Simulation summary

## tetragonal Sr₂Eu₂Bi₂O (space group I4/mmm, #139), 151Eu Mössbauer effect
r²SCAN+rVV10 results
isomer shift against EuF3 (Eu): -9.2 mm/s
quadrupole coupling (Eu): -28.83 mm/s
field gradient Vzz (Eu): -22.9 ×10²¹ V/m²
field gradient's asymmetry (Eu): 0.17

## tetragonal CeEuO₂Br₂ (space group P4mm, #99), 151Eu Mössbauer effect
r²SCAN+rVV10 results
isomer shift against EuF3 (Eu): -5.9 mm/s

## cubic SrEuZrTiO₆ (space group F4̄3m, #216), 151Eu Mössbauer effect
r2SCAN meta-GGA results
isomer shift against EuF3 (Eu): -13.5 mm/s
quadrupole coupling (Eu): 0.00 mm/s

## CsEu2Cl5 (space group I4/mcm), 151Eu Mössbauer spectrum
r²SCAN+rVV10 results
isomer shift against EuF3 (Eu): -13.9 mm/s
quadrupole coupling (Eu): -3.57 mm/s
field gradient Vzz (Eu): -2.84 ×10²¹ V/m²
field gradient's asymmetry (Eu): 0.53

## Fr2RbEuCl6 (space group R-3m), 151Eu Mössbauer spectrum
r²SCAN+rVV10 results
isomer shift against EuF3 (Eu): 1.0 mm/s

## orthorhombic LiEuGe₂ (space group Pnma, #62), 151Eu Mössbauer effect
r2SCAN meta-GGA results
isomer shift against EuF3 (Eu): -8.9 mm/s
quadrupole coupling (Eu): 10.50 mm/s
field gradient Vzz (Eu): 8.35 ×10²¹ V/m²
field gradient's asymmetry (Eu): 0.89

## monoclinic EuP₅O₁₄ (space group P2₁/c, #14), 151Eu Mössbauer effect
r2SCAN meta-GGA results
isomer shift against EuF3 (Eu): 1.3 mm/s

## FrEuMnSe3 (space group Cmcm), 151Eu Mössbauer spectrum
r²SCAN+rVV10 results
isomer shift against EuF3 (Eu): -5.0 mm/s
quadrupole coupling (Eu): 5.99 mm/s
field gradient Vzz (Eu): 4.76 ×10²¹ V/m²
field gradient's asymmetry (Eu): 0.06

## NaEuIrH6 (space group F-43m), 151Eu Mössbauer spectrum
r2SCAN meta-GGA results
isomer shift against EuF3 (Eu): -11.8 mm/s
quadrupole coupling (Eu): 0.00 mm/s

## Na3SrEu2Bi3 (space group Amm2), 151Eu Mössbauer spectrum
r²SCAN+rVV10 results
isomer shift against EuF3 (Eu): -11.7 mm/s
quadrupole coupling (Eu): 11.89 mm/s
field gradient Vzz (Eu): 9.46 ×10²¹ V/m²
field gradient's asymmetry (Eu): 0.06

## monoclinic EuGd₂BeO₅ (space group P2₁/c, #14), 151Eu Mössbauer effect
r2SCAN meta-GGA results
isomer shift against EuF3 (Eu): -11.7 mm/s
quadrupole coupling (Eu): 10.72 mm/s
field gradient Vzz (Eu): 8.53 ×10²¹ V/m²
field gradient's asymmetry (Eu): 0.17

## tetragonal EuSb₂O₄Cl (space group P4/mmm, #123), 151Eu Mössbauer effect
r2SCAN meta-GGA results
isomer shift against EuF3 (Eu): 1.7 mm/s